At the DFT-r2SCAN level, a substitutional fluorine impurity at the nitrogen site next to a substitutional indium impurity at the gallium site (F_N–In_Ga) in wurtzite gallium nitride in P63mc, no. 186 (charge 0, atom: N with 3 Ga at 1.90 to 1.92 Å and 1 In at 2.18 Å, 2.2 Å from the defect) shows a ground-state Bader charge of N of -1.61 e and a Bader charge difference Δq of N (defective minus pristine crystal) of 0.00 e. According to DFT-r2SCAN, Ga on Al's site next to Hf on Al's site in wurtzite AlN in P63mc (charge -1, atom: N with 3 Al at 1.79 to 1.95 Å and 1 Hf at 2.02 Å, 2.0 Å from the defect) has a ground-state Bader charge of N of -2.20 e and a Bader charge difference Δq of N (defective minus pristine crystal) of 0.21 e. According to DFT-r2SCAN, an added N atom (bonded to 1 Ti at 1.84 Å and 3 Hf at 2.18 to 2.63 Å; 2.1 Å into the monoclinic HfO2(010) from the electrode's outer plane) at N on O's site (2.1 Å into the monoclinic HfO2(010) from the electrode's outer plane) in a stack of TiN(001)/m-HfO2(010)/TiN(001) stack with 3.7 extra O atoms per nm² (remark: one small model of the interface) has a Bader charge on N in the ground state of -1.63 e and an occupancy gain of the atom carrying the core hole (states within about ±1 eV of EF) of 0.00. At the r2SCAN on r2SCAN+rVV10 geometries level, an N atom (in C2H6N; bonded to 2 C, and to Si of the surface) of reacted Zr(NMe2)4 (split into C6H18FN3Zr (with F from the slab, on O and Si) and C2H6N (on Si)) on α-cristobalite SiO2(101) with 4.9 F per nm² (coverage 0.61 per nm²) (remark: other products may be lower) shows a Bader charge on N in the ground state of -1.58 e, a Bader charge of N with the core hole (hole charge included) of -1.35 e and a core-hole-induced increase in the adsorbate's Bader electron count (overestimates CT) of 0.17. At the r2SCAN on r2SCAN+rVV10 geometries level, a surface N atom (bonded to 3 Si; 2.0 Å below the adsorbate-free surface's top heavy atom; N-Si 1.75 to 1.77 Å; one of 2 alike) beside intact adsorbed SiMe3(NMe2) on pristine (10-10) facet of β-phase Si3N4 (adsorbed at an areal density of 0.76/nm²) (remark: a bond of the surface opens) shows a Bader charge on N in the ground state of -2.32 e and a Bader charge of N with the core hole (hole charge included) of -1.75 e. At the DFT-r2SCAN level, a substitutional beryllium impurity at the boron site next to a substitutional sulfur impurity at the nitrogen site (Be_B–S_N) in cubic boron nitride in F-43m, no. 216 (in the q = 0 charge state) shows a N Bader charge averaged over 3 atoms located 2.0 Å from the center of the defect of -2.24 e, a B Bader charge averaged over 3 atoms located 2.3 Å from the center of the defect of 2.12 e, a B Bader charge averaged over 5 atoms located 2.7 Å from the center of the defect of 2.20 e, a B Bader charge averaged over 3 atoms located 3.1 Å from the center of the defect of 2.20 e, a N Bader charge averaged over 3 atoms located 3.4 Å from the center of the defect of -2.19 e and a B Bader charge averaged over 2 atoms located 3.9 Å from the center of the defect of 2.19 e. At the r2SCAN on r2SCAN+rVV10 geometries level, an N atom (bonded to N, and to 2 Ta of the surface) of intact adsorbed N2 on TaN(100) (cubic, clean, distorted) (adsorbed at an areal density of 0.65/nm²) (remark: the thin slab distorts; the surface is metastable, as it has a lower form) shows a Bader charge on N in the ground state of -0.64 e, a Bader charge of N with the core hole (hole charge included) of -0.92 e and a core-hole-induced increase in the adsorbate's Bader electron count (overestimates CT) of 1.06. At the DFT-r2SCAN level, migration of the nitrogen interstitial in cubic cobalt monosilicide in P213, no. 198 (rate-limiting transition state for 3D diffusion, N with 3 Si and 3 Co neighbors) shows a Bader charge on N of -1.94 e and a volume of the N atom's Bader basin of 9.1 Å3. According to r2SCAN on r2SCAN+rVV10 geometries, a surface N atom (bonded to 5 Ti, and to Si of the adsorbate; 0.4 Å above the adsorbate-free surface's top heavy atom) beside intact adsorbed SiBr4 on clean TiN(100) surface (adsorbed at an areal density of 0.86/nm²) (remark: partly dissociated, with a bond stretched by over 18%; at best metastable, as a reacted form is lower) has a Bader charge on N in the ground state of -1.99 e and a Bader charge of N with the core hole (hole charge included) of -1.62 e. At the r2SCAN on r2SCAN+rVV10 geometries level, an N atom (in C8H26N4Sn; bonded to H, 2 C and Sn; donating an H bond to O; N-C 1.47 Å, N-Sn 2.44 Å) of reacted Sn(NMe2)4 (turned into C8H26N4Sn (with H2 from the slab, on Ge)) on (100) surface of Si0.5Ge0.5 with each dimer capped by OH at silicon and H at germanium, the groups alternating sides along the row (adsorbed at an areal density of 0.82/nm²) (remark: one random arrangement of the alloy; other products may be lower) shows a Bader charge on N in the ground state of -1.21 e, a Bader charge of N with the core hole (hole charge included) of -1.23 e and a core-hole-induced increase in the adsorbate's Bader electron count (overestimates CT) of 0.23. According to r2SCAN on r2SCAN+rVV10 geometries, an N atom (bonded to 2 C, and to Al of the surface) of intact adsorbed pyridine on clean (1-102)-oriented α-Al2O3 surface (adsorbed at an areal density of 0.82/nm²) has a Bader charge on N in the ground state of -1.44 e, a Bader charge of N with the core hole (hole charge included) of -1.26 e and a core-hole-induced increase in the adsorbate's Bader electron count (overestimates CT) of 0.14.